First-principles data

Li5NCl2 (R-3m) was studied in HSE06, on the structure from r2SCAN, of the electrons alone, at long wavelengths, where its refractive index in HSE06 equals 1.820 and its birefringence in HSE06 equals 0.018.

Mg5SeS4 (R-3m) was studied in HSE06, on the structure from r2SCAN+rVV10, of the electrons alone, at long wavelengths, where its refractive index in HSE06 equals 2.267 and its birefringence in HSE06 equals 0.008.

Within HSE06, on the structure from r2SCAN, of the electrons alone, at long wavelengths, ZrBeN2 (Pnma) is found to have a refractive index in HSE06 of 2.622 and a birefringence in HSE06 of 0.210.

Within HSE06, on the structure from HSE06, of the electrons alone, Be2ZnN2 (Amm2) is found to have a refractive index in HSE06 of 2.187 and a birefringence in HSE06 of 0.102.